Simulation summary

crystal  space group  case  theory  remark  result
wurtzite AlN (0001) slab model (space group P63mc, 6 cation layers, no substrate)  -  2 H⁺ on the negative surface balanced by as many NH2⁻ on the positive surface, adsorbed in a 33 Å² (2×2) cell  LDA on r2SCAN+rVV10 geometries  not checked against measurements; unsure, as the film's gap is nearly or fully closed in r2SCAN+rVV10; includes the effect of the field from its faces' net charge; the bare film is only metastable  reaction energy relative to the bare film per pair of charges added to the surfaces, with uptake of NH3 (negative if favorable) -5.221 eV
hydroxylated α-Al2O3(0001), with 15.3 bridging OH per nm²  -  Ru atom (in a molecule with no bond to the surface; bonded to 7 C) of intact adsorbed tricarbonyl(1,3-cyclohexadiene)ruthenium, coverage 0.73 per nm²  r2SCAN ΔSCF on r2SCAN+rVV10 geometries  its lab check passed, but had no case like this; its calibration, in a metal, may not carry over; less sure for a transition metal in a compound  EB(Ru 3d5/2) (adsorbate-free surface E_vac = 0, calibrated to one experimental line) 286.56 eV
bare copper (111) substrate  -  band of the antisymmetric C-H stretch of CH3 bonded to N (2 modes per cell) at the reacting site after the step SiMe3(NMe2) → SiMe3* + NMe2*, supercell cross-section 0.9 nm²  GGA-PBEsol  not checked against measurements; the product may have lower forms  IR intensity per cell with the field normal to the surface 1.3 km/mol
HfB2  P6/mmm  Mn migration by the vacancy mechanism, on Hf's site, paired with a vacancy of Hf  r²SCAN  -  manganese Bader net charge in the minimum-energy state 1.01 e; local magnetic moment on Mn in the most stable configuration 3.55 μ_B; ΔV_rel (ground state) -5.8 Å³; minimum Mn-B distance in the ground state 2.47 Å; minimum Mn-Hf distance in the ground state 3.11 Å
amorphous InGaZnO4 cooled from the melt at 270 K/ps  -  O atom (bonded to 1 In and 2 Ga; 3.46 Å from the defect) at interstitial H (charge +1; as a hydroxyl; nearest metals Zn at 2.3 Å, Zn at 2.5 Å, Ga at 2.7 Å, Ga at 3.0 Å and In at 3.0 Å)  LAK on r2SCAN geometries  such values missed their lab check; a learned potential made the glass  ¹⁷O QCC (C_Q) 4.68 MHz
*CH3OH → *CH2OH + *H on Rh(111) predosed with oxygen to 11.9 atoms nm⁻²  -  cell cross-section 1.01 nm^2  harmonic transition-state theory on optB88-vdW//rev-vdW-DF2  the same calculation in rev-vdW-DF2 missed its lab check on clean surfaces' barriers; the layer rearranges into a higher form than its reference, and a lower one may exist; the barrier may be too high, as the path starts above the reactants' lowest state  log₁₀(k_−1/s⁻¹), reverse step, per site with θ = 1 for each reacting adsorbate, T = 300 °C 10.8
polar orthorhombic (Pca21) ZrO2 with Y on 12.5% of the cation sites and compensating vacancies on 3.12% of the O sites  -  clamped to the polar phase's (111) plane at +2% biaxial strain, in its own lowest orientation, one quasi-random Zr28Y4O62 cell  GGA-PBEsol  not checked against measurements; the polar phase is strongly distorted; a more distorted form of the stress-free polar phase is lower; the best-oriented polar phase is strongly distorted  relative energy with respect to the ferroelectric Pca2_1 film 0.0 meV per formula unit
the reaction AlH(CH3)Cl* → Al(CH3)Cl* + H* on Al/Cu-terminated η2-CuAl(001) (axes b < c < a)  -  -  optB88-vdW//rev-vdW-DF2  this method puts whole depositions too far uphill  reaction energy with each species adsorbed separately 0.24 eV